Computed values

Formula & Case & Functional & Remark & Result \\
\hline
cyclo-CCHCHCHCH adsorbed on Pt(111) & - & optB88-vdW//rev-vdW-DF2 & the same calculation in rev-vdW-DF2 missed its lab check & formation energy with CH$_4$(g) and H$_2$(g) as reference states 5.31 eV \\
SiBr adsorbed on Si-terminated ZrSi$_2$(021) (axes c < a < b) & - & RPBE//rev-vdW-DF2 & the same calculation in rev-vdW-DF2 missed its lab check & E$_f$ [SiH$_4$(g)/HBr(g)/H$_2$(g) reference] -1.36 eV \\
adsorbed SiH$_3$SiH$_2$ on Ir(211) with preadsorbed Si at 3.7 atoms/nm² & 1.09 nm² surface supercell & r2SCAN+rVV10//rev-vdW-DF2 & the same calculation in rev-vdW-DF2 missed its lab check on clean surfaces; a pose with a barely broken bond is lower; an adsorbed state may be short-lived & formation energy with SiH$_4$(g) and H$_2$(g) as reference states -0.91 eV \\
adsorbed SiIN(C(CH$_3$)(NCH$_3$))(CH$_3$) on the Co/Si-terminated (110) surface of CoSi$_2$ & - & rev-vdW-DF2 & this method missed its lab check & formation energy relative to CH$_4$(g), NH$_3$(g), SiH$_4$(g), HI(g) and H$_2$(g) 1.46 eV \\
Al(CH3)2 adsorbed on Al-terminated θ-CuAl2(001) precovered with 2.2 Me-amd per nm² & 1.83 nm² cell, Me-amd: N,N'-dimethylacetamidinate & optB88-vdW//rev-vdW-DF2 & the same calculation in rev-vdW-DF2 missed its lab check on clean surfaces; the layer has a lower arrangement that the search missed & E$_{form}$ (ref. Al(s), CH$_4$(g), H$_2$(g)) 0.20 eV \\
Rh adatom bearing a cyclic C(CHCH$_3$)CHCHCHCH ligand on Rh(100) & - & optB88-vdW//rev-vdW-DF2 & the same calculation in rev-vdW-DF2 missed its lab check; an adsorbate's ring lies on the surface, and has nearly left its metal & E$_{form}$ (ref. Rh(s), CH$_4$(g), H$_2$(g)) 5.25 eV \\
oxygen vacancy in amorphous In–Sn–O (In:Sn = 5:1) & averaged over sites, E$_F$ = CBM, ½O$_2$ reference & HSE06 & a learned potential made the glass; not checked against measurements; some of its traps are shallow in r2SCAN, and may ionise in a larger cell; at some sites another trap is over 1 eV lower & formation energy at charge 0 3.31 eV \\
Al_Si substitutional defect near the SiO$_2$/Al$_{0.25}$Ga$_{0.75}$N interface, polar-face model & 1.3 Å into the amorphous SiO2 from interface 2, the N face, (000-1), of Al0.25Ga0.75N against SiO2, at a site bonded to 1 N + 3 O, Fermi level at the VBM of Al0.25Ga0.75N, against fcc Al and Si & HSE06 & one site in one model; a hybrid's energy for a metal is a doubtful reference; not checked against measurements & formation energy of the defect with charge q = +1 0.65 eV; formation energy of the defect with charge q = 0 1.42 eV; formation energy of the defect with charge q = -1 2.23 eV \\